Within LC-ωPBE-D3(BJ)/SMD//B3LYP-D4, the wet-etch step in which aqueous HF2⁻ cleaves the Si-Si bond of SiH2-SiH2 in the SiH2(SiH2)5 ring representing amorphous silicon (3 additional explicit water molecules, 1 M etchant, associative mechanism) (remark: this method missed its lab check) is found to have a Gibbs energy barrier at 25 °C (largest rise from the reactants or any minimum reached first) of 118.9 kJ/mol and a log10 of the Eyring rate per bond in s⁻¹ (25 °C, 1 mol/L of etchant) of -8.0. wet-chemical Ge-Si bond oxidation in SiGe (Ge(SiH3)(OH)2-SiH3 cluster) by aqueous H2O2 containing NH3 (3 further explicit H2O molecules, [etchant] 1 M, preassociated, alternative path, multistep oxidation pathway) was studied in LC-ωPBE-D3(BJ)/SMD//B3LYP-D4 (remark: this method missed its lab check; ωB97M-V's barriers for Ge and SiGe are far above those from measured etch rates), where its Gibbs energy barrier at 25 °C (largest rise from the reactants or any minimum reached first) equals 80.5 kJ/mol. Si-H scission in the SiGe cluster model Si(GeH3)3-H by H2O, assisted by NH3, in water (3 additional explicit water molecules, 1 M etchant, associative mechanism) was studied in ωB97M-V/SMD//B3LYP-D4 (remark: this method missed its lab check), where its Gibbs energy barrier at 25 °C (largest rise from the reactants or any minimum reached first) equals 108.3 kJ/mol, its log10 of the Eyring rate per bond in s⁻¹ (25 °C, 1 mol/L of etchant) equals -6.2 and its log10 of the second-order Eyring rate constant per bond in L mol⁻¹ s⁻¹ (25 °C, dilute limit) equals -6.2. Within LC-ωPBE-D3(BJ)/SMD//B3LYP-D4, aqueous-phase scission of the silicon–oxygen bond in Si(GeH3)3-OH (a molecular model for SiGe) by H3PO4 (direct mechanism with no adduct intermediate, 3 additional explicit waters, etchant concentration 1 mol/L) (remark: this method missed its lab check) is found to have a Gibbs energy barrier at 25 °C (largest rise from the reactants or any minimum reached first) of 63.6 kJ/mol and a log10 of the Eyring rate per bond in s⁻¹ (25 °C, 1 mol/L of etchant) of 1.7. Ge-Si bond breaking by F⁻(aq) in SiGe modeled as a GeH2(SiH3)-SiH3 cluster (extra explicit waters: 6, etchant: 1 M, mechanism: direct (no adduct), path: alternative to the lowest found) was studied in ωB97M-V/C-PCM//B3LYP-D4 (remark: this method missed its lab check; rough, as a constrained structure stands in for a saddle; ωB97M-V's barriers for Ge and SiGe are far above those from measured etch rates), where its Gibbs energy barrier at 25 °C (largest rise from the reactants or any minimum reached first) equals 178.0 kJ/mol. Within PBE0-D3(BJ)/SMD//B3LYP-D4, aqueous-phase rupture of the Si–O linkage in Si(OH)F2-OSi(OH)3, a cluster mimicking SiO2, by OH⁻ in the presence of N(CH3)4⁺ (with 3 extra water molecules treated explicitly, 1 mol L⁻¹ preassembled etchant, via an associative pathway) (remark: this method missed its lab check) is found to have a Gibbs energy barrier at 25 °C (largest rise from the reactants or any minimum reached first) of 67.0 kJ/mol and a log10 of the Eyring rate per bond in s⁻¹ (25 °C, 1 mol/L of preassociated etchant) of 1.1. Within LC-ωPBE-D3(BJ)/SMD//B3LYP-D4, the breaking of the Si-O bond in a cluster model of SiO2, SiF3-OSi(OH)3, on reaction with OH⁻ in the aqueous phase (explicit solvation by 4 further H2O, 1 mol/L etchant, second pathway other than the lowest identified, proceeding associatively) (remark: this method missed its lab check) is found to have a Gibbs energy barrier at 25 °C (largest rise from the reactants or any minimum reached first) of 59.3 kJ/mol. Within ωB97M-V/SMD//B3LYP-D4, aqueous-phase scission of the vanadium–oxygen bond in VO(OH)2-OVO(OH)2 (a molecular model for V2O5) by HF (3 additional explicit water molecules, 1 M etchant, alternative to the lowest pathway found, incoming group binds to the metal first) (remark: this method missed its lab check; the metal has fewer neighbors than in many solids, so may react far more easily than its film; the metal may hold too few waters; ωB97M-V's barriers on metals are below measured ones; forms with a further bridge, which can be much lower, were left out) is found to have a Gibbs energy barrier at 25 °C (largest rise from the reactants or any minimum reached first) of 55.9 kJ/mol. the breaking of the Zr-O bond in a cluster model of ZrO2, Zr(OH)3-OZr(OH)3, on reaction with OH⁻ in the aqueous phase (microsolvated with 1 extra H2O, 1 mol·L⁻¹ etchant, hydrolysis mechanism) was studied in PBE0-D3(BJ)/SMD//B3LYP-D4 (remark: this method missed its lab check; the metal has fewer neighbors than in many solids, so may react far more easily than its film; the metal may hold too few waters; with so few waters the barrier may be far off; ωB97M-V's barriers on metals are below measured ones; forms with a further bridge, which can be much lower, were left out), where its Gibbs energy barrier at 25 °C (largest rise from the reactants or any minimum reached first) equals 49.8 kJ/mol and its log10 of the Eyring rate per bond in s⁻¹ (25 °C, 1 mol/L of etchant) equals 4.1. H2O2-mediated Sc–O bond scission in the Sc2O3 model cluster ScCl2(H2O)-OSc(OH)2(H2O) in water without cleavage of the etchant's O–O bond (with 3 extra explicit water molecules and 1 M etchant, route where the new group first attaches to the metal) was studied in ωB97M-V/C-PCM//B3LYP-D4 (remark: this method missed its lab check; the metal has fewer neighbors than in many solids, so may react far more easily than its film; the metal may hold too few waters; ωB97M-V's barriers on metals are below measured ones; forms with a further bridge, which can be much lower, were left out), where its Gibbs energy barrier at 25 °C (largest rise from the reactants or any minimum reached first) equals 53.4 kJ/mol and its log10 of the Eyring rate per bond in s⁻¹ (25 °C, 1 mol/L of etchant) equals 3.4. Si–Si bond rupture in aqueous medium with OH⁻ as the etching species (silicon represented by the cluster Si(SiH3)(OH)2–SiH3) (4 additional explicit water molecules, 1 M etchant, associative mechanism) was studied in DLPNO-CCSD(T)/CBS//B3LYP-D4 plus ωB97M-V/SMD solvation (remark: this method missed its lab check), where its Gibbs energy barrier at 25 °C (largest rise from the reactants or any minimum reached first) equals 60.7 kJ/mol and its log10 of the Eyring rate per bond in s⁻¹ (25 °C, 1 mol/L of etchant) equals 2.2. Within ωB97M-V/C-PCM//B3LYP-D4, aqueous-phase scission of the silicon–oxygen bond in Si(OH)2F-OSiH3 (a molecular model for SiO2) by H3PO4 (no further explicit waters, etchant at 1 mol/L, associative path) (remark: this method missed its lab check) is found to have a Gibbs energy barrier at 25 °C (largest rise from the reactants or any minimum reached first) of 58.0 kJ/mol and a log10 of the Eyring rate per bond in s⁻¹ (25 °C, 1 mol/L of etchant) of 2.6.